At the r²SCAN level, Br bound to the Si vacancy in TiSi2 [Cmcm] (lowest-energy Si site, Br coordinated by 4 Ti and 8 Si) shows a d_min(Br-Ti) of 2.67 angstrom, a d_min(Br-Si) of 2.70 angstrom and a Br offset from the closest perfect-lattice Si position (a vacancy) of 0.02 angstrom. At the r²SCAN level, Br bound to the Al vacancy in Al3Ti [I4/mmm] (lowest-energy Al site, Br coordinated by 4 Ti and 8 Al) shows a d_min(Br-Ti) of 2.61 angstrom, a d_min(Br-Al) of 2.99 angstrom and a Br offset from the closest perfect-lattice Al position (a vacancy) of 0.00 angstrom.